Simulation summary

## Cs2Li5Sb2 (#164)
r²SCAN+rVV10 results
net magnetization: 0.00 μ_B/atom

## TlO(OH) (#160)
r²SCAN+rVV10 results
net magnetization: 0.00 μ_B/atom

## Zr8Ge8Sb2AsTe5 (P4mm)
DFT-r2SCAN results
net magnetization: 0.00 μ_B/atom

## Ga4Rh2O9 (#165)
DFT-r2SCAN results
net magnetization: 0.00 μ_B/atom

## MnNi3 (#194)
DFT-r2SCAN results
net magnetization: 1.42 μ_B/atom
experimental value: MnNi3 (Pm-3m): saturation moment per atom = 1.015 μB (ordered, annealed 3 weeks at 470 C, extrapolated to infinite field and 0 K, specific magnetization)

## PbMg3Zn20O24 (#146)
DFT-HSE06 results
net magnetization: 0.00 μ_B/atom

## BiSb2AsO6 (#2)
DFT-r2SCAN results
net magnetization: 0.00 μ_B/atom

## Tm6Ni3Zn2 (I4/mmm)
DFT-r2SCAN results
remark: 4f moments left out; the magnetic order is undecided
net magnetization: 0.04 μ_B/atom

## Sr5CdP2F (#140)
DFT-r2SCAN results
net magnetization: 0.00 μ_B/atom

## sulvanite copper niobium sulfide (#215)
DFT-r2SCAN results
net magnetization: 0.00 μ_B/atom

## LiBiO2 (#72)
DFT-HSE06 results
net magnetization: 0.00 μ_B/atom

## Y3O4I (#123)
DFT-r2SCAN results
net magnetization: 0.00 μ_B/atom

## OsInGa2 (P42nm)
r²SCAN+rVV10 results
net magnetization: 0.00 μ_B/atom

## HfFeSi (#189)
DFT-r2SCAN results
net magnetization: 0.00 μ_B/atom

## Lu2NiGe6 (#12)
BEEF-vdW results
net magnetization: 0.00 μ_B/atom

## AcO(NO3) (#190)
DFT-r2SCAN results
net magnetization: 0.00 μ_B/atom

## CoNi (R-3m)
DFT-r2SCAN results
net magnetization: 1.26 μ_B/atom
experimental value: CoNi (Fm-3m): saturation moment per atom = 1.2 μB (extrapolated to 0 K and infinite field, magnetic induction)

## Cs4Zr9N12 (P-3m1)
r²SCAN+rVV10 results
remark: the magnetic order is undecided
net magnetization: 0.01 μ_B/atom

## MgIn4ON4 (#26)
r²SCAN+rVV10 results
net magnetization: 0.00 μ_B/atom

## Cs3O(PF6) (#127)
r²SCAN+rVV10 results
net magnetization: 0.00 μ_B/atom

## HgCdSnGeAs4 (#82)
r²SCAN+rVV10 results
net magnetization: 0.00 μ_B/atom

## Fe2NiRhAs8 (P-1)
DFT-r2SCAN results
net magnetization: 0.00 μ_B/atom

## Ba4Bi2RhIrO10 (C2)
DFT-r2SCAN results
net magnetization: 0.00 μ_B/atom

## RbCuSiTe2Se (#20)
r²SCAN+rVV10 results
net magnetization: 0.00 μ_B/atom